Calculated properties

WC run on L12 Rh3Ti finished: calculated band gap = 0.0 eV; vs experiment: band gap 0 eV (a metal, no gap)
PET-OMAD-S (machine-learned potential) run on Ga5AlN5P (space group P3m1), +3% biaxial strain in the (0001) plane finished: cell volume per atom = 13 A^3/atom
DFT-r2SCAN run on monoclinic VTiO4 (space group P21/c), +1.5% biaxial strain in (001), no Poisson relaxation finished: magnetic moment per atom = 0.2 Bohr magnetons per atom
DFT-PBE run on orthorhombic VTaO4 (space group Cmmm) finished: density of electronic states g(E) within roughly 0.2 eV on either side of the Fermi level = 0.508 states/eV per atom, spin polarization P close to the Fermi level = 95.05 %
DFT-r2SCAN run on trigonal Zn6SSe2Te3 (space group P3m1) finished: mh* (harmonic average over directions) = 0.301 m₀
PET-OMat-S (machine-learned potential) run on trigonal tellurium, uniaxial strain ε = -1.6% along [11-20] (remark: doubtful: it relaxed to a cell whose proportions differ from the given one's by over 8%) finished: E_strained − E_unstrained = 0.324 meV atom⁻¹, axial stress under uniaxial loading (tensile positive) = -0.158 GPa
DFT-PBE run on tetragonal PbTiO3 (space group P4mm), -2.25% uniaxial strain along [001] (remark: without LO-TO splitting) finished: highest Γ-point phonon frequency = 740 1/cm; vs experiment: unstrained PbTiO3 (tetragonal, P4mm): highest zone-centre phonon 794 cm⁻¹ (single crystal, A1(LO3) mode, Raman)
DFT-PBEsol run on diamond (carbon), uniaxial strain ε = +1.5% along [001] finished: calculated minimum direct energy gap = 5.403 eV; vs experiment: unstrained C (diamond, Fd-3m): smallest direct gap 7.3 eV
DFT-PBE run on orthorhombic ordered Hf0.5Ti0.5Si (space group Pmmm) finished: a = 3.771 Å, unit-cell edge length b = 3.858 Å, c = 4.433 Å, ρ = 7.275 g/cc, average nearest-neighbor distance ⟨dNN⟩ = 2.697 Å
PET-OMAD-S (machine-learned potential) run on monoclinic ordered Ta0.25Nb0.75P (space group C2), uniaxial strain ε = -2% along [100] finished: cell volume per atom = 15 A^3/atom
DFT-PBE run on rhombohedral Li2SbNbO6 (space group R-3) (remark: without LO-TO splitting) finished: highest Γ-point phonon frequency = 796 1/cm
DFT-PBE run on Pb2Sn3C5 (space group C2) finished: calculated band gap = 0.0 eV